Computed values

With r²SCAN+rVV10 on r²SCAN geometries, we obtain for brittle cleavage along a (10-10) sheet of Al solutes occupying Ga lattice sites in hexagonal GaN [No. 186] (hexagonal wurtzite, aluminum sheet concentration 1.51 atoms per nm² or 1 for every 4 primitive 2D cells, uncharged cell, split between atomic planes spaced 1.84 Å, each surface exposing both Ga and N) (remark: not checked against measurements) an E_seg per Al atom (bulk → relaxed cleavage surface, negative values weaken cohesion) of -0.10 eV, a change in relaxed work of separation ΔW_sep/W_sep,0 relative to the pure crystal of -0.6 % and a relaxed cleavage energy (sum over both faces) of 4.10 J/m2.
Calculations on brittle cleavage along a (100) sheet of Al solutes occupying Ti lattice sites in cubic TiN [No. 225] (areal density of Al 2.79 per nm² (1 every 4 planar primitive cells), neutral cell, cut across a 2.12 Å interlayer gap, mixed Ti/N termination on each face) with r²SCAN+rVV10 on r²SCAN geometries (remark: not checked against measurements) yield an E_seg per Al atom (bulk → relaxed cleavage surface, negative values weaken cohesion) of 0.15 eV, a change in relaxed work of separation ΔW_sep/W_sep,0 relative to the pure crystal of 1.8 % and a relaxed cleavage energy (sum over both faces) of 3.64 J/m2.